According to PET-OMat-S (machine-learned potential), tetragonal ZnHfMg in P4/nmm, no. 129 has an E_f of -0.12 eV atom⁻¹.

At the DFT (r2SCAN) level, V3S in I-42m shows an E_f of -0.63 eV atom⁻¹.

At the DFT (PBEsol) level, CsNaLaRuO6 in F-43m shows an E_f of -1.75 eV atom⁻¹.

At the DFT (PBEsol) level, tetragonal Ni₃IrCa₂P₄ in P4̄m2, no. 115 shows an E_f of -0.89 eV atom⁻¹.

At the DFT (PBEsol) level, orthorhombic InHg₂AuS₄ in Pmn2₁, no. 31 shows an E_f of -0.25 eV atom⁻¹.

According to PET-OMAD-S (machine-learned potential), hexagonal Ga₃PdCa₃Ge₂ in P6̄2m, no. 189 has an E_f of -0.67 eV atom⁻¹.

At the DFT (r2SCAN) level, rhombohedral VRuO₃ in R3̄, no. 148 (remark: doubtful: it includes the strain energy of another functional's geometry) shows an E_f of -1.81 eV atom⁻¹.

According to DFT (r2SCAN), monoclinic V₂BaO₅ in C2/m, no. 12 has an E_f of -2.90 eV atom⁻¹.